CaCl6TlU in No. 163
functional: r2SCAN+U
in-plane (ab) electron effective mass: 3.2 m0
electron m* (∥ c): 5.6 m0

Cl6LiMoNa in No. 163
functional: r2SCAN+U
in-plane (ab) electron effective mass: 2.5 m0
electron m* (∥ c): 2.0 m0

Al2CaGeO6 in No. 148
functional: r2SCAN meta-GGA
in-plane (ab) electron effective mass: 0.45 m0
electron m* (∥ c): 0.52 m0

KTlSb2O4 in C2
functional: r2SCAN meta-GGA
electron m* at 2° relative to the a axis: 0.46 m0
electron effective mass along b: 0.58 m0
electron effective mass along a direction 2° from the reciprocal axis c*: 1.8 m0

C10H10N8O6S in C2/c
functional: r2SCAN+rVV10
electron mass 9° off the [10−1] direction: 2.2 m0
electron effective mass along b: 3.7 m0
electron mass 14° off the [101] direction: 7.7 m0

Co19Cu5O32 in No. 8
functional: r2SCAN+U
electron effective mass along b: 8.1 m0
electron effective mass along the a axis: 10 m0

O15Pb5Ti3Zr2 in No. 25
functional: r2SCAN meta-GGA
electron effective mass along the a axis: 1.1 m0
electron effective mass along b: 13 m0

ClMoO3 in No. 1
functional: r2SCAN+rVV10
electron effective mass along b: 0.25 m0
electron effective mass along the a axis: 0.35 m0

C13H13NO2 in No. 4
functional: r2SCAN+rVV10
electron effective mass along b: 0.91 m0
electron m* at 21° relative to the a axis: 4.5 m0
electron mass 4° off the [101] direction: 12 m0

CsMn3O6 in No. 5
functional: r2SCAN+U
electron effective mass along b: 1.7 m0
electron effective mass along the a axis: 2.2 m0
effective electron mass along c*: 35 m0

C14H17ClN2OS2 in No. 2
functional: r2SCAN+rVV10
electron m* at 8° relative to the a axis: 9.7 m0
electron effective mass along a direction 10° from the reciprocal axis c*: 20 m0

CrP2RbSe7 in No. 5
functional: r2SCAN+rVV10
electron effective mass m* along a direction tilted 7° from the reciprocal axis a*: 0.82 m0
electron effective mass along b: 1.3 m0
effective mass mn* for electrons 7° away from the c axis: 4.2 m0

Sr2Fe2As2N in C2/m
functional: r2SCAN meta-GGA
electron effective mass along a direction 16° from the reciprocal axis c*: 0.83 m0
electron effective mass along b: 1.2 m0
electron m* at 16° relative to the a axis: 3.7 m0

BiGeKO4 in No. 11
functional: r2SCAN meta-GGA
electron effective mass along the a axis: 0.56 m0
electron effective mass along b: 0.94 m0
effective electron mass along c*: 7.6 m0

C14H10Cl3NO4 in No. 5
functional: r2SCAN+rVV10
effective mass mn* for electrons 6° away from the c axis: 12 m0

BiO7Sn2Y in No. 74
functional: r2SCAN meta-GGA
electron effective mass along b: 0.41 m0
electron effective mass along the a axis: 0.43 m0
electron m* (∥ c): 1.0 m0

C12H9NO3S2 in No. 2
functional: r2SCAN+rVV10
electron mass 15° off the [110] direction: 2.8 m0
electron mass 14° off the [1−10] direction: 6.1 m0
electron effective mass along a direction 8° from the reciprocal axis c*: 22 m0

Li2NpSe3 in No. 65
functional: r2SCAN meta-GGA
electron effective mass along the a axis: 4.2 m0
electron m* (∥ c): 4.2 m0

AgCoF3 in No. 12
functional: r2SCAN+U
electron effective mass along b: 0.50 m0
electron effective mass along a direction 11° from the reciprocal axis c*: 0.58 m0
electron m* at 11° relative to the a axis: 0.74 m0

Tl2PbThS4 in P2/m
functional: r2SCAN+rVV10
electron mass 3° off the [101] direction: 0.31 m0
electron effective mass along b: 0.33 m0
electron mass 6° off the [10−1] direction: 0.87 m0

BiCa2NbO6 in No. 36
functional: r2SCAN meta-GGA
electron m* (∥ c): 0.54 m0
electron effective mass along the a axis: 0.85 m0
electron effective mass along b: 10 m0

B9Cs2HgSe9 in No. 2
functional: r2SCAN meta-GGA
electron mass 10° off the [1−11] direction: 0.64 m0
electron mass 18° off the [10−1] direction: 0.76 m0
electron mass 12° off the [110] direction: 1.0 m0

YBO3 in Cmcm
functional: r2SCAN meta-GGA
electron effective mass along the a axis: 0.48 m0
electron m* (∥ c): 0.90 m0
electron effective mass along b: 2.0 m0

Cs2F4O2Pu in No. 12
functional: r2SCAN meta-GGA
electron effective mass along b: 36 m0